Calculated properties

With r2SCAN, we obtain for the (11-20) surface of Si5C3 (P3m1) (6.3 Å film) an ionization potential of 4.8 eV.